Formula, Space group, System, Method, Remark, Result
Fe-Al compound Fe4Al3, I4/mmm, +4.5% uniaxial strain along [001], DFT-LDA, -, magnetic moment per atom 1.07 Bohr magnetons per atom
cadmium manganese iodide (Cd2MnI6), P-31m, -, optB86b-vdW, -, magnetic moment per atom 0.56 Bohr magnetons per atom
strontium iridium germanide (SrIrGe2), R-3m, +0.75% biaxial strain in the (0001) plane, HSE, -, calculated energy gap 0.00 eV
sodium actinium lanthanum selenide (Na2AcLaSe4), P2/m, -, DD-RSH-CAM, -, calculated energy gap 3.39 eV
YLu5Ru4In2, I4/mmm, -, GGA-PBEsol, -, polycrystalline longitudinal sound velocity 3.924 km s⁻¹; transverse wave speed cT in a polycrystalline solid 2.148 km s⁻¹; Debye temperature ΘD from the average sound velocity 262.2 K
Ti3N2O3, Cmcm, -, GGA-PBEsol, -, static εr 40.5
Li4Se3S, P3m1, -, r²SCAN, -, average electron effective mass 0.35 m0
TaNi3, Pmmn, -, r²SCAN, -, lowest optical phonon frequency at Γ (imaginary shown as negative) 110.5 cm⁻¹
GeCl2, Pnma, -, r2SCAN+D3(BJ), -, average volume per atom 29.5 A^3/atom
Hf2H4SeS3, Cm, -, r2SCAN+D3(BJ), -, mean Se–neighbor distance (4 nearest neighbors) 2.780 Å; mean S–neighbor distance (4 nearest neighbors) 2.680 Å
MgSeO4, Cmcm, -, sX-LDA, -, calculated direct band gap 5.363 eV
Li2AlGaS3Se, P1, -, r²SCAN, -, direction-averaged optical dielectric constant 4.458; directionally averaged long-wavelength refractive index 2.111
zirconium cobalt nickel silicide (ZrCoNiSi2), I-4m2, -1% uniaxial strain along [001], HISS, -, D(E) averaged from about 0.2 eV below to about 0.2 eV above EF 0.225 states/eV per atom; spin polarization around the Fermi energy 16.39 %; highest spin moment of any atom 1.605 μ_B; E_strained − E_unstrained 0.899 meV atom⁻¹; uniaxial tensile stress (negative in compression) -2.196 GPa
ZnAsS3, C2/m, +1.5% biaxial strain in the (001) plane, r2SCAN+D3(BJ), without LO-TO splitting, ω_max(Γ) 415 cm⁻¹
Ga4Al2P5Sb, P3m1, -, B3PW91, -, calculated direct band gap 0.917 eV
MgIn2ZnF6, Fm-3m, -, rSCAN, -, heat of formation -2.63 eV atom⁻¹